Relaxed structures from a DFT study of S on P's site at the In core of the Lomer edge dislocation in InP (F-43m)

They can include metastable forms and reference structures, such as a clean host or a free molecule. Learned potentials proposed many of the starting structures, and made any amorphous part.

The defect in the dipole's cell (In280P279S, net moment 0.5 μB), relaxed in r2SCAN:
560
Lattice="20.6708 -20.9767 -2.0937 20.6722 20.9767 2.0832 0 0 16.707" pbc="T T T"
In 20.703 -18.759 -0.005
P 22.863 -17.258 -0.008
P 18.734 -17.201 -0.006
In 21.266 -12.77 -0.006
In 25.399 -12.804 -0.007
In 17.207 -12.646 -0.006
In 13.134 -12.454 -0.003
P 27.555 -11.351 -0.008
P 23.35 -11.261 -0.006
P 19.282 -11.201 -0.006
P 11.023 -11.101 -0.001
P 15.229 -11.096 -0.005
In 8.947 -6.948 0.001
In 13.091 -6.915 -0.004
In 17.193 -6.834 -0.004
In 21.205 -6.741 -0.006
In 25.363 -6.734 -0.007
In 29.589 -6.655 -0.008
In 33.801 -6.655 -0.008
P 11 -5.536 0.013
P 6.952 -5.433 0.01
P 15.109 -5.435 -0.001
P 19.126 -5.228 -0.005
P 23.238 -5.224 -0.006
P 27.419 -5.175 -0.007
P 35.971 -5.175 -0.009
P 31.695 -5.067 -0.008
In 12.438 -1.252 0
In 1.565 -0.762 0.003
In 5.716 -0.843 0.016
In 16.33 -0.842 0
In 20.48 -0.765 -0.005
In 24.688 -0.734 -0.006
In 38.701 -0.733 -0.01
In 28.961 -0.649 -0.008
In 34.429 -0.649 -0.009
In 9.702 -1.168 0.063
P 20.23 -20.203 2.083
In 23.126 -15.782 2.081
In 19.007 -15.737 2.083
P 25.285 -14.317 2.079
P 21.115 -14.245 2.082
P 17.116 -14.079 2.082
In 19.299 -9.755 2.083
In 23.369 -9.759 2.083
In 27.551 -9.799 2.081
In 11.025 -9.7 2.087
In 15.217 -9.692 2.082
P 8.921 -8.334 2.093
P 13.117 -8.319 2.083
P 17.271 -8.254 2.085
P 25.454 -8.256 2.082
P 21.316 -8.22 2.083
P 29.621 -8.212 2.081
In 11.019 -4.127 2.107
In 7.05 -4.008 2.101
In 14.992 -4.016 2.088
In 18.904 -3.765 2.084
In 23.02 -3.738 2.082
In 27.268 -3.66 2.082
In 36.12 -3.66 2.079
In 31.694 -3.512 2.08
P 9.068 -2.58 2.084
P 12.971 -2.586 2.097
P 5.245 -2.277 2.095
P 16.792 -2.277 2.085
P 20.882 -2.218 2.083
P 25.047 -2.205 2.083
P 38.34 -2.204 2.078
P 29.364 -2.112 2.081
P 34.024 -2.112 2.08
In 8.51 2.008 2.086
In 13.537 2.013 2.089
In 4.213 2.185 2.089
In 17.833 2.186 2.085
In 22.012 2.215 2.084
In 26.097 2.253 2.082
In 37.293 2.254 2.079
In 29.916 2.756 2.082
In 33.47 2.753 2.079
P 11.021 3.206 2.084
P 6.466 3.605 2.08
P 15.582 3.61 2.083
P 19.855 3.72 2.084
P 23.982 3.774 2.083
P 27.809 4.072 2.082
P 35.577 4.07 2.079
P 31.694 4.47 2.081
In 8.946 8.013 2.087
In 13.1 8.012 2.086
In 17.318 8.173 2.085
In 21.451 8.207 2.083
In 25.505 8.326 2.083
In 29.585 8.522 2.082
P 11.024 9.605 2.086
P 15.163 9.625 2.085
P 19.367 9.716 2.083
P 23.435 9.778 2.083
P 27.484 9.873 2.083
In 25.527 14.147 2.08
In 17.355 14.243 2.084
In 21.512 14.237 2.083
P 19.481 15.754 2.083
P 23.595 15.752 2.082
In 20.702 -18.758 4.171
P 22.861 -17.256 4.17
P 18.733 -17.2 4.172
In 21.267 -12.771 4.171
In 25.401 -12.808 4.169
In 17.207 -12.646 4.17
In 13.134 -12.452 4.174
P 27.555 -11.352 4.169
P 23.353 -11.264 4.17
P 19.283 -11.202 4.171
P 11.023 -11.099 4.176
P 15.23 -11.095 4.17
In 8.947 -6.923 4.178
In 13.099 -6.919 4.175
In 17.194 -6.832 4.173
In 21.207 -6.741 4.171
In 25.364 -6.734 4.17
In 29.588 -6.655 4.169
In 33.799 -6.655 4.169
P 11.02 -5.545 4.18
P 6.933 -5.435 4.178
P 15.113 -5.434 4.174
P 19.129 -5.228 4.172
P 23.24 -5.224 4.171
P 27.419 -5.175 4.17
P 35.968 -5.176 4.168
P 31.694 -5.067 4.169
In 9.655 -1.215 4.18
In 12.394 -1.216 4.182
In 1.564 -0.762 4.178
In 5.72 -0.839 4.182
In 16.326 -0.842 4.174
In 20.48 -0.764 4.172
In 24.689 -0.734 4.171
In 38.699 -0.732 4.167
In 28.961 -0.648 4.169
In 34.428 -0.649 4.168
P 7.934 0.618 4.175
P 14.111 0.619 4.174
P 3.752 0.741 4.177
P 18.293 0.741 4.172
P 22.485 0.771 4.172
P 26.695 0.836 4.171
P 36.694 0.837 4.167
P 30.575 1.377 4.17
P 32.809 1.373 4.168
In 11.022 4.807 4.175
In 6.66 5.102 4.173
In 15.389 5.105 4.172
In 19.592 5.195 4.173
In 23.708 5.236 4.171
In 27.696 5.504 4.171
In 35.692 5.503 4.167
In 31.695 5.821 4.169
P 8.923 6.442 4.173
P 13.123 6.441 4.173
P 17.435 6.663 4.172
P 21.603 6.733 4.171
P 25.597 6.896 4.172
P 29.59 7.133 4.17
P 33.799 7.134 4.169
In 11.023 11.169 4.174
In 15.166 11.177 4.174
In 19.349 11.219 4.172
In 23.42 11.226 4.169
In 27.493 11.275 4.171
P 17.263 12.721 4.172
P 25.45 12.729 4.168
P 13.097 12.765 4.174
P 21.403 12.759 4.171
In 19.694 17.239 4.173
In 23.806 17.211 4.175
P 21.831 18.76 4.173
P 20.23 -20.203 6.259
In 23.126 -15.782 6.259
In 19.006 -15.736 6.26
P 25.285 -14.317 6.26
P 21.115 -14.245 6.26
P 17.116 -14.077 6.26
In 19.3 -9.755 6.259
In 23.37 -9.759 6.258
In 27.552 -9.8 6.257
In 11.023 -9.695 6.262
In 15.221 -9.696 6.261
P 8.92 -8.329 6.263
P 13.122 -8.325 6.262
P 17.273 -8.254 6.26
P 25.455 -8.256 6.258
P 21.317 -8.221 6.259
P 29.621 -8.212 6.257
In 11.023 -4.128 6.262
In 7.06 -4.012 6.263
In 14.987 -4.013 6.261
In 18.904 -3.764 6.26
In 23.02 -3.738 6.259
In 27.268 -3.66 6.258
In 36.119 -3.66 6.256
In 31.694 -3.512 6.257
P 9.073 -2.578 6.263
P 12.972 -2.58 6.262
P 5.252 -2.279 6.264
P 16.793 -2.278 6.26
P 20.883 -2.218 6.26
P 25.047 -2.205 6.259
P 38.34 -2.204 6.255
P 29.364 -2.112 6.257
P 34.024 -2.112 6.257
In 8.511 2.016 6.263
In 13.54 2.015 6.261
In 4.212 2.188 6.264
In 17.834 2.186 6.26
In 22.013 2.215 6.26
In 26.097 2.254 6.259
In 37.292 2.254 6.255
In 29.916 2.757 6.259
In 33.47 2.754 6.256
P 11.023 3.208 6.262
P 6.463 3.611 6.263
P 15.585 3.613 6.261
P 19.856 3.721 6.261
P 23.982 3.774 6.26
P 27.809 4.072 6.259
P 35.577 4.07 6.256
P 31.694 4.47 6.258
In 8.946 8.011 6.263
In 13.1 8.01 6.262
In 17.318 8.172 6.261
In 21.452 8.208 6.259
In 25.505 8.328 6.26
In 29.585 8.525 6.258
P 11.023 9.603 6.262
P 15.162 9.625 6.262
P 19.367 9.716 6.26
P 23.435 9.779 6.258
P 27.483 9.875 6.26
In 25.522 14.146 6.26
In 17.352 14.242 6.261
In 21.507 14.235 6.261
P 23.586 15.748 6.261
P 19.476 15.753 6.261
In 20.703 -18.759 8.347
P 22.863 -17.257 8.348
P 18.734 -17.2 8.348
In 21.266 -12.77 8.348
In 25.4 -12.804 8.346
In 17.207 -12.645 8.35
In 13.133 -12.452 8.35
P 27.555 -11.351 8.346
P 23.351 -11.261 8.347
P 19.283 -11.201 8.348
P 11.023 -11.099 8.349
In 8.947 -6.923 8.349
In 13.099 -6.919 8.348
In 17.194 -6.832 8.348
In 21.207 -6.741 8.347
In 25.364 -6.734 8.346
In 29.588 -6.655 8.345
In 33.799 -6.655 8.345
P 11.02 -5.545 8.345
P 6.933 -5.436 8.349
P 15.113 -5.434 8.348
P 19.129 -5.228 8.348
P 23.24 -5.225 8.347
P 27.419 -5.175 8.347
P 35.968 -5.176 8.344
P 31.694 -5.067 8.345
In 9.655 -1.215 8.346
In 12.395 -1.216 8.343
In 5.72 -0.839 8.346
In 16.326 -0.843 8.347
In 20.48 -0.764 8.348
In 24.689 -0.734 8.348
In 38.698 -0.732 8.343
In 28.961 -0.648 8.346
In 34.428 -0.649 8.345
P 14.112 0.619 8.349
P 18.293 0.741 8.348
P 22.485 0.771 8.348
P 26.695 0.836 8.347
P 36.694 0.837 8.344
P 30.576 1.377 8.347
P 32.809 1.374 8.344
In 11.022 4.807 8.349
In 19.593 5.196 8.349
In 23.708 5.237 8.348
In 27.696 5.505 8.347
In 35.692 5.503 8.344
In 31.695 5.822 8.346
P 21.603 6.734 8.348
P 25.597 6.896 8.348
P 29.59 7.134 8.346
P 33.8 7.134 8.345
In 19.346 11.217 8.349
In 23.417 11.223 8.348
In 27.494 11.278 8.347
P 17.261 12.72 8.35
P 25.445 12.724 8.347
P 21.399 12.757 8.348
In 19.695 17.24 8.349
In 23.811 17.214 8.348
P 21.832 18.759 8.348
P 15.23 -11.095 8.352
In 1.563 -0.762 8.352
P 7.934 0.618 8.351
P 3.752 0.741 8.352
In 6.66 5.102 8.354
In 15.39 5.106 8.35
P 8.923 6.442 8.352
P 13.124 6.441 8.351
P 17.435 6.664 8.35
In 11.023 11.169 8.35
In 15.164 11.176 8.35
P 13.096 12.765 8.351
P 20.233 -20.204 10.436
In 23.126 -15.781 10.435
In 19.007 -15.737 10.437
P 25.283 -14.313 10.435
P 21.115 -14.245 10.437
P 17.116 -14.079 10.438
In 19.298 -9.755 10.436
In 23.369 -9.758 10.435
In 27.552 -9.798 10.434
In 11.025 -9.7 10.437
In 15.217 -9.691 10.44
P 8.921 -8.334 10.433
P 13.117 -8.319 10.441
P 17.271 -8.253 10.437
P 25.454 -8.255 10.435
P 21.315 -8.22 10.436
P 29.621 -8.211 10.434
In 11.019 -4.127 10.417
In 7.049 -4.008 10.425
In 14.992 -4.017 10.434
In 18.904 -3.765 10.436
In 23.02 -3.738 10.435
In 27.268 -3.66 10.435
In 36.12 -3.66 10.432
In 31.694 -3.512 10.434
P 9.068 -2.58 10.441
P 12.972 -2.586 10.427
P 5.245 -2.277 10.433
P 16.793 -2.277 10.436
P 20.882 -2.218 10.436
P 25.047 -2.205 10.436
P 38.34 -2.204 10.431
P 29.363 -2.112 10.434
P 34.024 -2.112 10.434
In 8.511 2.008 10.439
In 13.537 2.012 10.434
In 4.213 2.185 10.44
In 17.834 2.187 10.435
In 22.012 2.215 10.436
In 26.097 2.254 10.436
In 37.293 2.254 10.432
In 29.916 2.757 10.435
In 33.47 2.753 10.432
P 11.021 3.207 10.44
P 6.466 3.605 10.447
P 15.583 3.611 10.439
P 19.856 3.721 10.437
P 23.982 3.774 10.436
P 27.809 4.072 10.435
P 35.578 4.07 10.432
P 31.695 4.47 10.434
In 8.946 8.013 10.438
In 13.1 8.012 10.438
In 17.318 8.173 10.438
In 21.452 8.208 10.438
In 25.505 8.328 10.436
In 29.585 8.525 10.435
P 11.023 9.605 10.439
P 15.162 9.625 10.439
P 19.367 9.716 10.438
P 23.435 9.779 10.438
P 27.483 9.875 10.434
In 25.522 14.145 10.435
In 17.352 14.242 10.438
In 21.507 14.235 10.436
P 23.586 15.748 10.434
P 19.476 15.753 10.437
In 20.704 -18.759 12.525
P 22.863 -17.257 12.524
P 18.735 -17.2 12.525
In 21.266 -12.77 12.525
In 25.399 -12.803 12.523
In 17.207 -12.646 12.526
In 13.134 -12.454 12.526
P 27.555 -11.35 12.523
P 23.35 -11.261 12.524
P 19.282 -11.201 12.525
P 11.023 -11.101 12.526
P 15.229 -11.096 12.527
In 8.947 -6.949 12.526
In 13.091 -6.915 12.528
In 17.193 -6.834 12.525
In 21.205 -6.741 12.525
In 25.363 -6.734 12.523
In 29.589 -6.655 12.522
In 33.801 -6.655 12.522
P 11 -5.536 12.512
P 6.952 -5.433 12.517
P 15.11 -5.435 12.523
P 19.125 -5.227 12.525
P 23.238 -5.224 12.524
P 27.419 -5.175 12.524
P 35.971 -5.175 12.521
P 31.695 -5.067 12.522
In 12.437 -1.252 12.524
In 9.701 -1.168 12.463
In 1.565 -0.762 12.527
In 5.715 -0.843 12.512
In 16.33 -0.842 12.522
In 20.48 -0.765 12.524
In 24.688 -0.734 12.524
In 38.701 -0.732 12.519
In 28.961 -0.649 12.523
In 34.429 -0.649 12.522
P 7.935 0.605 12.546
P 14.107 0.618 12.528
P 3.755 0.741 12.531
P 18.293 0.743 12.525
P 22.484 0.771 12.525
P 26.695 0.836 12.524
P 36.695 0.837 12.521
P 30.576 1.377 12.523
P 32.81 1.373 12.521
In 11.023 4.812 12.524
In 6.659 5.11 12.529
In 15.389 5.107 12.526
In 19.592 5.195 12.526
In 23.708 5.236 12.524
In 27.696 5.504 12.524
In 35.692 5.503 12.521
In 31.695 5.821 12.522
P 8.923 6.445 12.528
P 13.124 6.443 12.527
P 17.435 6.664 12.527
P 21.603 6.733 12.525
P 25.597 6.896 12.524
P 29.59 7.133 12.522
P 33.799 7.134 12.521
In 11.023 11.17 12.527
In 15.166 11.177 12.527
In 19.349 11.219 12.526
In 23.421 11.226 12.527
In 27.493 11.275 12.522
P 17.263 12.722 12.527
P 25.45 12.729 12.527
P 13.097 12.766 12.527
P 21.403 12.759 12.526
In 19.694 17.239 12.525
In 23.806 17.211 12.52
P 21.831 18.76 12.524
P 20.233 -20.204 14.613
In 23.126 -15.781 14.612
In 19.007 -15.737 14.613
P 25.283 -14.313 14.611
P 21.115 -14.245 14.613
P 17.116 -14.079 14.614
In 19.298 -9.755 14.613
In 23.369 -9.758 14.613
In 27.551 -9.798 14.611
In 11.027 -9.705 14.616
In 15.217 -9.692 14.614
P 8.921 -8.34 14.617
P 13.116 -8.319 14.615
P 17.271 -8.253 14.614
P 25.454 -8.255 14.612
P 21.315 -8.22 14.613
P 29.621 -8.211 14.611
In 11.079 -4.191 14.616
In 7.016 -4.059 14.617
In 15.002 -4.029 14.615
In 18.9 -3.765 14.614
In 23.018 -3.738 14.613
In 27.267 -3.66 14.612
In 36.125 -3.66 14.609
In 31.696 -3.512 14.611
S 9.088 -2.612 14.616
P 12.967 -2.596 14.616
P 5.288 -2.268 14.618
P 16.785 -2.274 14.614
P 20.878 -2.218 14.613
P 25.045 -2.205 14.613
P 38.35 -2.205 14.608
P 29.364 -2.112 14.611
P 34.028 -2.113 14.61
In 8.518 2.031 14.617
In 13.536 2.016 14.615
In 4.215 2.188 14.618
In 17.833 2.187 14.614
In 22.012 2.215 14.613
In 26.096 2.253 14.612
In 37.293 2.254 14.609
In 29.916 2.756 14.612
In 33.47 2.753 14.609
P 11.023 3.213 14.616
P 6.464 3.613 14.617
P 15.582 3.611 14.615
P 19.855 3.72 14.614
P 23.982 3.774 14.613
P 27.809 4.072 14.612
P 35.577 4.07 14.609
P 31.694 4.47 14.61
In 8.947 8.014 14.616
In 13.1 8.012 14.616
In 17.318 8.173 14.615
In 21.451 8.207 14.614
In 25.505 8.326 14.613
In 29.585 8.522 14.611
P 11.024 9.606 14.616
P 15.163 9.626 14.616
P 19.367 9.716 14.614
P 23.435 9.778 14.614
P 27.484 9.873 14.61
In 25.527 14.148 14.616
In 17.355 14.243 14.615
In 21.513 14.237 14.615
P 19.481 15.754 14.614
P 23.595 15.753 14.613
P 7.935 0.604 16.687
P 14.108 0.619 16.702
P 3.755 0.74 16.705
P 18.293 0.743 16.702
P 22.484 0.771 16.702
P 26.695 0.836 16.701
P 36.695 0.837 16.697
P 30.575 1.377 16.7
P 32.809 1.373 16.698
In 11.023 4.812 16.708
In 6.659 5.11 16.705
In 15.389 5.107 16.703
In 19.592 5.195 16.703
In 23.708 5.236 16.701
In 27.696 5.503 16.701
In 35.692 5.503 16.697
In 31.695 5.821 16.699
P 8.923 6.445 16.705
P 13.124 6.443 16.704
P 17.435 6.663 16.703
P 21.603 6.732 16.702
P 25.598 6.895 16.701
P 29.59 7.133 16.7
P 33.799 7.134 16.698
In 11.024 11.17 16.705
In 15.166 11.177 16.704
In 19.349 11.218 16.703
In 23.419 11.224 16.702
In 27.492 11.269 16.7
P 17.264 12.721 16.703
P 25.45 12.726 16.701
P 13.097 12.766 16.704
P 21.403 12.758 16.702
In 19.707 17.24 16.702
In 23.828 17.214 16.701
P 21.852 18.761 16.702
